Within transition-state theory on optB88-vdW//r²SCAN+rVV10, H2O adsorbed on a full inhibitor layer of (dimethylamino)dimethyl(octyl)silane (bound by SiMe2(nOct)(NMe2) → SiC12H28N* + ½ H2; 1.3 per nm²) on bare copper(111) (1.48 nm² surface unit cell) (remark: r2SCAN+rVV10 missed its lab check on layers' densities and losses) is found to have an Arrhenius E_a for molecular desorption at 250 °C of 0.23 eV, a base-10 logarithm of the rate constant for desorption of the intact molecule in s⁻¹ at 150 °C of 11.6, a base-10 logarithm of the rate constant for desorption of the intact molecule in s⁻¹ at 250 °C of 12.2, a base-10 logarithm of the rate constant for desorption of the intact molecule in s⁻¹ at 350 °C of 12.5 and a base-10 logarithm of the rate constant for desorption of the intact molecule in s⁻¹ at 450 °C of 12.7.
Within transition-state theory on r²SCAN+rVV10, bis(ethylcyclopentadienyl)ruthenium adsorbed on a full inhibitor layer of (dimethylamino)trimethylsilane (bound by SiMe3(NMe2) → SiC3H9* + C2H6N*; 1.2 per nm²) on (110) face of tungsten with a half monolayer of atomic oxygen adsorbed in threefold hollow positions (2×1 periodicity) (at a gas pressure of 10 Pa, in a 1.70 nm² simulation cell) (remark: not checked against measurements; with estimated vibrations) is found to have a log10 θ_eq of the intact molecule at 250 °C, neglecting reactions of -4.7.
Within transition-state theory on r²SCAN+rVV10, the reaction Mo(NMe2)3* + H2 → MoH(NMe2)2* + HNMe2 on amorphous WO3 with 4.1 OH per nm² (a model of tungsten's native oxide), carrying the product of O-H* + Mo(NMe2)4 → O-Mo(NMe2)3* + HNMe2 (at a gas pressure of 10 Pa, in a 1.46 nm² simulation cell) (remark: not checked against measurements; one patch of a glass that a learned potential made; the precursor's own reaction is doubtful) is found to have a log10(k_des/s⁻¹) of the gaseous product at 250 °C of 8.0 and a lg of the reactive collision probability at the surface at 250 °C of -11.5.
Within r²SCAN+rVV10, the reaction Cl* + Hf(MeCp)2Me(OMe) → Me* + Hf(MeCp)2Cl(OMe) (Hf(MeCp)2Me(OMe) = methoxo(methyl)bis(methylcyclopentadienyl)hafnium) on Si(100)-(2×1), with one Cl on each dimer atom (1.18 nm² cell) (remark: not checked against measurements) is found to have a final-state energy with products adsorbed, relative to reactants at infinite separation of -1.82 eV, a reaction energy from the separated reactants to the separated products of -1.29 eV and an energy of desorption of the volatile product of 0.53 eV.